Calculated properties

Hf6InN (#148), neutral antisite indium on the hafnium sublattice, supercell of 32 atoms; OFR2; density of states within about 0.4 eV of the Fermi level: 0.780 states/eV per atom
Co7Ge6Ti4 (#229), scandium replacing titanium, 1 of 8 replaced; HSE; density of states within about 0.4 eV of the Fermi level: 0.524 states/eV per atom
Al5Cu2 (#166), neutral copper vacancy, supercell of 49 atoms; GGA-PBEsol; density of states within about 0.4 eV of the Fermi level: 0.353 states/eV per atom
FeLa (#166); r²SCAN; density of states within about 0.4 eV of the Fermi level: 1.069 states/eV per atom; spin polarisation near the Fermi level: -35.78 %; largest spin moment on one atom: 2.655 μB
Ge2Hf3 (#127); vdW-DF-cx; density of states within about 0.4 eV of the Fermi level: 0.669 states/eV per atom
hexagonal CW (#187), cadmium replacing tungsten, 1 of 18 replaced; GGA-PBEsol; density of states within about 0.4 eV of the Fermi level: 0.226 states/eV per atom
Mn5Nb6Ru (#71), neutral niobium vacancy (next to 7 Mn, 6 Nb and 1 Ru), supercell of 24 atoms; GGA-PBEsol; density of states within about 0.4 eV of the Fermi level: 0.766 states/eV per atom
BiGe2InTe5 (#156), gallium replacing indium, 1 of 4 replaced; r²SCAN; density of states within about 0.4 eV of the Fermi level: 0.253 states/eV per atom
Al2Pd7Sr3 (#166); LDA; density of states within about 0.4 eV of the Fermi level: 0.384 states/eV per atom
IrSnSrZn (#160), indium replacing tin, 1 of 8 replaced; r²SCAN+rVV10; density of states within about 0.4 eV of the Fermi level: 0.432 states/eV per atom
Ta2Rh3 (Fdd2), neutral Rh vacancy (site 1 of 2), 30-atom cell; r²SCAN+D3(BJ); density of states within about 0.4 eV of the Fermi level: 0.637 states/eV per atom
Bi2Cu2InO4Se2 (#139), tin replacing indium, 1 of 4 replaced; vdW-DF3-opt1; density of states within about 0.4 eV of the Fermi level: 0.242 states/eV per atom
Al2LiPd6Pt3 (#12); HSE; density of states within about 0.4 eV of the Fermi level: 0.592 states/eV per atom; energy of mixing from LiPtPd2 and AlPtPd2 in the P4/mmm structure: 0.713 meV/atom
Ba4GaO (#31); vdW-DF3-opt2; density of states within about 0.4 eV of the Fermi level: 0.973 states/eV per atom
PtSeTe (#164), neutral platinum vacancy (next to 6 Te), supercell of 36 atoms; HSE06+D3(BJ); density of states within about 0.4 eV of the Fermi level: 0.307 states/eV per atom
MgCu2 (P63/mmc), Mn substituting for Mg, 1 in 12; GAM; density of states within about 0.4 eV of the Fermi level: 0.378 states/eV per atom; spin polarisation near the Fermi level: -5.69 %; net spin moment of the cell: 4.531 μB; largest spin moment on one atom: 4.117 μB